First-principles data

When a substitutional Ir atom in the top layer of Ru(10-11) is calculated with rev-vdW-DF2, the vertical offset of Ir above the highest atoms of the clean substrate is 0.02 Å, the displacement Δr of Ir from its nominal lattice site is 0.02 Å, the shortest Ir–Ru distance is 2.57 Å, the Ir Bader charge is -0.37 e and the largest host-lattice atomic displacement u_max is 0.02 Å. When the Ir_Ta defect 4.2 Å beneath the Si-terminated (10-12) surface of TaSi2 is calculated with rev-vdW-DF2, the vertical offset of Ir above the highest atoms of the clean substrate is -4.21 Å, the displacement Δr of Ir from its nominal lattice site is 0.10 Å, the shortest Ir–Si distance is 2.57 Å, the Ir Bader charge is -1.10 e and the largest host-lattice atomic displacement u_max is 0.17 Å. We ran rev-vdW-DF2 on Ir_Ti in TiSi2(131) (C54 phase, Si/Ti termination, site depth 0.6 Å) (axes a < b < c) and found that its vertical offset of Ir above the highest atoms of the clean substrate is -0.84 Å, its displacement Δr of Ir from its nominal lattice site is 0.23 Å, its shortest Ir–Si distance is 2.47 Å, its Ir Bader charge is -1.36 e and its largest host-lattice atomic displacement u_max is 0.13 Å. When Ir in place of one Ti atom 4.2 Å below the TiN(100) surface is calculated with rev-vdW-DF2, the vertical offset of Ir above the highest atoms of the clean substrate is -4.34 Å, the displacement Δr of Ir from its nominal lattice site is 0.10 Å, the shortest Ir–N distance is 2.10 Å, the shortest Ir–Ti distance is 2.96 Å, the Ir Bader charge is 0.76 e and the largest host-lattice atomic displacement u_max is 0.16 Å.